First-principles data

Calculations on an O atom (in C4H10AlO4; bonded to H and O) of the adsorbed product of the step O-AlMe(OiPr)* + O3 → O-AlMe(OCMe2-OOOH)* (earlier: AlMe2(OiPr) monomer binds at O-H and loses Me as CH4) on (101)-oriented α-cristobalite SiO2 with a single-silanol surface concentration of 4.9 × 10¹⁴ cm⁻² (adsorption density 0.61 nm⁻²) with r2SCAN ΔSCF on r2SCAN+rVV10 geometries (remark: not checked against measurements; the product may have lower forms) yield an initial-state contribution to the O 1s core-level shift relative to O bonded to O in gas-phase O3 of -1.31 eV.